ωB97X-D3(BJ) predicts that gaseous Nb(O)Me3⁺ (doublet, cation of: trimethyloxoniobium) has a largest C-Nb-O angle of 107 degrees.